Simulation summary

wurtzite Al₀.₆₇Sc₀.₃₃N with 2.08% Si on the cation sublattice and 2.08% C on the anion sublattice, zero stress, single Al₃₁Sc₁₆SiCN₄₇ SQS, lowest-energy unconstrained switching path found, 48 f.u. reversed / PBEsol (remark: not checked against measurements) / barrier height for polarization switching 56.3 meV per formula unit
IrCl(CO)₃ adsorbate on the Si-terminated (011) surface of IrSi (axis setting b < a < c) precovered with 10.2 H atoms per nm², simulation cell of 1.57 nm² in the surface plane / rev-vdW-DF2 (remark: this method missed its lab check on clean surfaces; the layer rearranges into a higher form than its reference, and a lower one may exist; an adsorbed state may be short-lived; it may split as it lands) / ΔΔE_ads vs. clean surface (positive = weaker binding) 0.83 eV
bare (111)-oriented platinum surface, surface Pt atom (bonded to 9 Pt, and to C of the adsorbate; 0.1 Å above the adsorbate-free surface's top heavy atom) beside the adsorbed product of the step OMe* → H2C=O* + H* (earlier: OMe is adsorbed alone), adsorption density 0.94 nm⁻² / r2SCAN+rVV10 (remark: the program warned about the relaxation's electronic state; the product may have lower forms) / smallest bond length d(Pt–Pt) 2.74 Å / d_max(Pt–Pt) 2.91 Å / substrate–adsorbate bond distance d(Pt–C) 2.06 Å
boron-doped 3C-SiC (F-43m) with [B_Si] = 7.6×10²⁰ cm⁻³ (1.56% of that sublattice), periodic charge-neutral doping, pristine r2SCAN lattice constants, SOC not included / TASK on r2SCAN geometries (remark: not checked against measurements) / p/N_A 1
tetragonal BaTiO3 (space group P4mm), Pb on Ba's site, in the growth that favours it most, with chemical potentials relative to the elements of 0 eV for Pb and -4.29 eV for Ba / r2SCAN with HSE06 band edges (remark: the perfect host is probably unstable at 0 K; not checked against measurements) / formation energy E_f of the defect with charge 0 for a Fermi level at the top of the valence band 0.05 eV / formation energy for E_F in the middle of the band gap 0.05 eV
*Ir(CH₂CHCH₂)(CO)₃ + *O → *Ir(CH₂CHCH₂)(CO)₂ + *CO₂ on Ir(100) / rev-vdW-DF2 (remark: this method missed its lab check; only an estimate, as no saddle converged) / E_TS − E_IS, with the reactants adsorbed separately as the initial state 1.25 eV
amorphous mixed oxide of indium, gallium and zinc in the atomic proportions 2:1:1, In atom (bonded to 6 O; 3.95 Å from the defect) at an O vacancy holding two H (charge 0; as two H on metals; the missing O was bonded to 1 In, 2 Ga and 1 Zn; nearest metals Ga at 1.7 Å, Zn at 1.8 Å, In at 2.2 Å, Ga at 3.1 Å and In at 3.7 Å) / r²SCAN (remark: not checked against measurements; a learned potential made the glass; with the core hole its sign may differ) / initial-state chemical shift of the In 1s binding energy from its mean in the defect-free film -0.41 eV / change in the atom's initial-state In 1s binding energy on introducing the defect -0.29 eV
initially bare monoclinic HfO2(-111), then modified (added HCl: 10.7 per nm²), recoil ejection of HCl from the surface, kick along the outward normal to the group HCl as a whole, which has no covalent bonds to the surface and whose Cl lies 2.95 Å below the highest atom, 1.31 nm² cell at 0 K, one trajectory after a recoil of 0.4301 eV / r2SCAN molecular dynamics (remark: may be off, as the trajectory didn't conserve energy well) / largest force drawing HCl back toward the surface 0.12 eV/Å / Δz(HCl) at peak force 0.60 Å / ejection angle from the surface normal as the HCl clears the surface 29 degrees / parallel kinetic energy E_∥ of HCl on clearing the surface 0.04 eV / rovibrational kinetic energy of HCl as it clears the surface 0.00 eV / slab kinetic energy as HCl clears the surface 0.01 eV
amorphous mixed oxide of indium, gallium and zinc in the atomic proportions 4:1:1, random atom, pristine / r2SCAN ΔSCF (remark: not checked against measurements; a learned potential made the glass) / site-averaged Ga 2p CLS (14 sites, site BE minus mean Ga BE in the defect-free film) 0.01 eV / shift in Ga 2p core-electron binding energy (ΔCEBE) from the Ga average of the film without defects, minimum of 14 sites -0.36 eV / ΔBE(Ga 2p) relative to the Ga mean in the defect-free film (max of 14 sites) 0.34 eV / Ga 2p binding energy shift scatter (1σ, 14 sites) 0.19 eV / average Ga 2p chemical shift for gallium bonded to 4 O (8 sites, relative to the mean gallium binding energy in the defect-free film) 0.03 eV / average Ga 2p chemical shift for gallium bonded to 5 O (5 sites, relative to the mean gallium binding energy in the defect-free film) -0.01 eV
wurtzite AlN (space group P63mc), Zn on Al's site next to Zn on Al's site, charge -1, spin 1/2, about Cs symmetry, nucleus: N with 3 Al at 1.85 to 1.88 Å and 1 Zn at 2.00 Å, 3.21 Å from the atom with the most spin, mean of 2 alike / DD-PBE0 on HSE06 geometries / ¹⁴N isotropic hyperfine coupling constant 3.62 MHz / axial part b of the ¹⁴N hyperfine interaction (A∥ = a_iso + 2b) 3.15 MHz / ¹⁴N nuclear quadrupole coupling constant 0.92 MHz / atomic spin population (Voronoi partitioning) 0.059 electrons
amorphous In-Ga-Zn oxide (In:Ga:Zn = 1:4:1), 12 Zn atoms, defect-free, quenched sample 6 / HSE06 on r2SCAN geometries (remark: such values missed their lab check; a learned potential made the glass) / absolute zinc-67 quadrupolar coupling C_Q averaged over all zinc atoms 23.4 MHz / mean absolute ⁶⁷Zn quadrupolar coupling constant C_Q over the 9 sites coordinated by 4 O atoms 25.6 MHz / mean absolute ⁶⁷Zn quadrupolar coupling constant C_Q over the 3 sites coordinated by 5 O atoms 16.6 MHz
Ga-Zn-O in the amorphous phase (Ga:Zn at. ratio 1:1), O atom (bonded to 3 Ga; 3.28 Å from the defect) at an O vacancy (charge +2; the missing O was bonded to 2 Ga and 1 Zn; nearest metals Zn at 2.0 Å, Ga at 2.2 Å, Ga at 2.9 Å, Zn at 3.3 Å and Ga at 3.5 Å) / r²SCAN (remark: not checked against measurements; a learned potential made the glass; without the cell's charged background, about 0.2 eV higher per unit of positive charge; with the core hole its sign may differ) / initial-state chemical shift of the O 1s binding energy from its mean in the defect-free film 1.08 eV / change in the atom's initial-state O 1s binding energy on introducing the defect 0.62 eV
gas-phase oxidative addition NbHCp2 + HCl → NbH2Cp2Cl / ωB97M-V on a saddle from the learned potential OrbMol-v2 (remark: not checked against measurements; DFT didn't confirm this saddle) / transition-state electronic energy relative to the separated reactants, triplet path 175.3 kJ mol⁻¹
2H-molybdenum diselenide (space group P6₃/mmc, no. 194), Mn_Mo defect / HSE06 (remark: less sure for a partly filled d or f shell; this method missed its lab check) / (+/0) charge transition level above the VBM 0.31 eV / (+/0) charge transition level below the CBM 1.11 eV / (0/-) charge transition level above the VBM 0.79 eV / (0/-) charge transition level below the CBM 0.63 eV
In-Ga-O in the amorphous phase (In:Ga at. ratio 2:1), O atom (bonded to 4 In at 2.07 to 2.44 Å), pristine structure from quench run 8 / HSE06 on r2SCAN geometries (remark: such values missed their lab check; a learned potential made the glass) / ¹⁷O C_Q -0.86 MHz
In-Zn-O in the amorphous phase (In:Zn at. ratio 1:3), In atom (with a share of the trapped electrons; neighbours O at 2.12, 2.15, 2.17 and 2.33 Å; nearest metal In at 2.86 Å; 2.04 Å from the defect) at an O vacancy (charge 0; the missing O was bonded to 3 In and 1 Zn; nearest metals In at 1.8 Å, In at 2.0 Å, Zn at 2.5 Å, In at 2.7 Å and In at 3.5 Å) / r²SCAN (remark: a learned potential made the glass; it may ionize in a larger cell) / additional s electron count in the atom's sphere compared with its defect-free value 0.06
Cu3Al (space group Pmmn), free-standing 0.49 nm diameter [001] nanowire, with the a axis shorter than b, 7 atoms per repeat, as Al2Cu5, 300 K, current along the wire / RPBE on rescaled r2SCAN geometries (remark: not checked against measurements; partly reconstructed from the ideal cut; run without spin, though it may be magnetic) / ballistic conductance G with a rigid -0.2 eV shift of the Fermi level 1.91 G₀ / ballistic conductance G with a rigid -0.1 eV shift of the Fermi level 1.53 G₀ / ballistic conductance G with a rigid +0.1 eV shift of the Fermi level 3.42 G₀ / ballistic conductance G with a rigid +0.2 eV shift of the Fermi level 3.02 G₀
the gas-phase insertion Mo((CH3)3CN)2Cl2 + SiH2 → Mo((CH3)3CN)2(SiH2Cl)Cl / PBE0-D3(BJ)//ωB97X-D3(BJ) (remark: the same calculation in ωB97M-V missed its lab check on transition metals' reaction enthalpies) / reaction enthalpy ΔH_r (298 K) -243.0 kJ mol⁻¹
reaction Ru(hfac)2(CO)2* → Ru(hfac)(CO)2* + hfac* on Ru(0001) precovered with 15.7 Zn per nm², 1.59 nm² cell, hfac: hexafluoroacetylacetonate / optB88-vdW//rev-vdW-DF2 (remark: the same calculation in rev-vdW-DF2 missed its lab check on clean surfaces' barriers; the clean surface was searched harder than the layer; DFT didn't follow the whole path; it binds differently on the clean surface; the clean surface's value is doubtful) / TS energy shift, covered minus clean surface, gas-referenced 2.62 eV
amorphous mixed oxide of indium, gallium and zinc in the atomic proportions 5:1:6, O atom (bonded to 1 In and 3 Zn; 3.76 Å from the defect) at an O vacancy (charge 0; the missing O was bonded to 2 In and 2 Zn; nearest metals In at 1.7 Å, Zn at 1.7 Å, In at 2.4 Å, Zn at 2.7 Å and Zn at 3.1 Å) / HSE06 on r2SCAN geometries (remark: such values missed their lab check; a learned potential made the glass) / ¹⁷O C_Q -1.43 MHz
zinc-blende ZnS(110) with 1 ML of H₂S (one per surface Zn), one-third dissociated into SH and H, band of the Zn-S stretch of SH bonded to Zn (one mode per cell) at the reacting site before the step S-H* + MoO2Cl2 → S-MoO2Cl* + HCl, lateral cell size 1.2 nm² / rev-vdW-DF2 / mean length of the bonds involved in the stretch 2.296 Å
bare (0001)-oriented cobalt surface, surface Co atom (bonded to 9 Co, and to C and Al of the adsorbate; 0.1 Å above the adsorbate-free surface's top heavy atom) beside intact adsorbed AlEt3, adsorption density 1.19 nm⁻² / r2SCAN ΔSCF on r2SCAN+rVV10 geometries (remark: its lab check passed, but had no case like this; partly dissociated, with a bond stretched by over 18%; at best metastable, as a reacted form is lower; about the mean of a spin-split line) / cobalt 2p3/2 core-electron binding energy shift (ΔCEBE) from the same level in the substrate -0.01 eV / initial-state contribution to the Co 2p3/2 core-level shift relative to the substrate peak -0.16 eV / final-state (screening) contribution to the Co 2p3/2 binding energy shift from the substrate line 0.15 eV
α-quartz germania (space group P3₁21, no. 152), Al_Ge-Hᵢ associate, most favourable atomic arrangement for each defect charge / HSEsol (remark: not checked against measurements) / relaxation volume ΔV_rel of the 0 charge state 4.8 Å^3 / biaxial strain coefficient of the formation energy, (001) plane, tensile strain positive, charge state q = 0 -17 meV/% / strain sensitivity of the defect formation energy under [100] uniaxial tensile stress, signed minimum over orientations (q = 0) -25 meV/% / maximum ∂E_form/∂ε over orientations, uniaxial tension along [100] with lateral relaxation, charge state 0 15 meV/%
HZO (HfZrO₄) (space group Pc, no. 7), N_O-Ta_Hf associate, polar orthorhombic phase, Hf and Zr in alternate (001) planes, charge -1, spin 1/2, on the O site with 2 Hf and 2 Zr at a mean 2.19 Å, about C1 symmetry, nucleus: O with 1 Hf at 2.01 Å, 1 Ta at 2.14 Å and 1 Zr at 2.15 Å, 2.14 Å from the atom with the most spin / PBEsol on HSE06 geometries / isotropic part of the ¹⁷O hyperfine tensor -1.94 MHz / anisotropic part b of the ¹⁷O hyperfine interaction (A∥ = a_iso + 2b) -2.70 MHz / oxygen-17 quadrupole coupling constant (QCC) 1.91 MHz / atomic spin population (Voronoi partitioning) 0.039 electrons
the aqueous cleavage of the Si-N bond of Si(NHSiH3)(OH)2-NHSiH3 (a cluster model of silicon nitride) by OH⁻ with N(CH3)4⁺, 3 further explicit waters, etchant at 1 mol/L, its parts already together, associative path / PBE0-D3(BJ)/SMD//B3LYP-D4 (remark: this method missed its lab check; the change with temperature is unreliable; ωB97M-V's Si-N barriers are far below those from measured etch rates) / per-bond log10 TST rate (rate in s⁻¹) for 1 M preassociated etchant at T = 80 °C 3.7
O vacancy with added N near the interface of amorphous Al₂O₃ on monolayer MoS₂, 1.5 Å deep in a-Al₂O₃, measured from interface 1 / HSE06+D3(BJ) (remark: one site in one model; includes a wider rearrangement of the stack; a lower structure may be missing; its depth differs with its charge; not checked against measurements) / passivation energy with atoms taken from or released to N₂ molecules, E_F at mid-gap of 1L MoS₂ (negative exothermic) 2.41 eV / passivation reaction energy (negative if exothermic) from NH3, releasing 3/2 H2 (Fermi level at mid-gap of monolayer MoS2) 3.53 eV
β-Si₃N₄(0001) functionalized with 6.0 NH₂ and 6.0 NH per square nanometer, reaction Ga-N-H* + TaCl5 → Ga-N-TaCl4* + HCl (next cycle's ligand exchange; following N-H* + GaMe3 → N-GaMe2* + CH4 and then N-GaMe2* + NH3 → N-GaMe(NH2)* + CH4 and then N-GaMe(NH2)* + NH3 → N-Ga(NH2)2* + CH4; the grafted Ga is bonded to one N and one NH2 of the surface), periodic cell with a 1.50 nm² cross section / HSE06-D3(BJ)//r2SCAN+rVV10 / theoretical E_LUMO − E_HOMO of the thin slab before the step (surface states counted) 4.24 eV / slab HOMO energy vs. vacuum before reaction -5.10 eV / E_LUMO − E_vac of the slab before reaction -0.86 eV / theoretical HOMO–LUMO gap of the thin slab after reaction (including surface states, any gaseous by-product removed) 3.32 eV / slab HOMO energy vs. vacuum after reaction (any gas-phase product removed) -6.85 eV / E_LUMO − E_vac of the slab after reaction, with any gaseous byproduct removed -3.53 eV
gaseous CuO(hfac), hfac: hexafluoroacetylacetonate / r2SCAN-D4//ωB97X-D3(BJ) (remark: the singlet is spin-contaminated, so the true gap may be twice this) / ΔE(triplet → singlet) 30.6 kJ mol⁻¹
carbon (C) (space group Fd3̄m, no. 227), B_C-O_C associate, charge 0, spin 1/2, about Cs symmetry, nucleus: O with 2 C at 1.48 Å and 1 B at 1.58 Å, part of the defect, 2.1 Å from the atom with the most spin / DD-PBE0 on HSE06 geometries / isotropic part of the ¹⁷O hyperfine tensor -169 MHz / anisotropic part b of the ¹⁷O hyperfine interaction (A∥ = a_iso + 2b) -13.3 MHz / oxygen-17 quadrupole coupling constant (QCC) 11.5 MHz / atomic spin population (Voronoi partitioning) 0.092 electrons
interstitial H in a TaN(001)/a-SiO₂/TaN(001) stack with an excess of 4.0 O per nm², interface 1, 3.2 Å on the electrode side, density per area 8.0×10¹³ cm⁻² / HSE06 (remark: one site in one model; only its sign was checked against measurements) / change in the barrier to electrons at the gate electrode (positive when the effective work function goes up) -0.09 eV
amorphous Nb2O5, reaction Nb-O + CH3OH → Nb-OCH3 + H-O of one molecule with one Nb-O bond, at one 2.05 Å bond picked as typical, with the attacked Nb bonded to 7 O, and the leaving O to 2 Nb at an angle of 110° to the bond / r2SCAN+rVV10 (remark: this method missed its lab check on reaction energies; a learned potential made the glass; other bonds change too; the search is unsure in glasses with a metal; the attacked bond doesn't fully break) / energy of reaction from the separated gas molecule and glass, negative when energetically favored 0.04 eV
gas-phase protolysis NbH3Cp2 + HCOOH → NbH2(HCOO)Cp2 + H2 / PW6B95-D3(BJ)//ωB97X-D3(BJ) (remark: the same calculation in ωB97M-V missed its lab check on activation energies) / activation enthalpy at 298 K relative to the separated reactants on the singlet surface 81.3 kJ mol⁻¹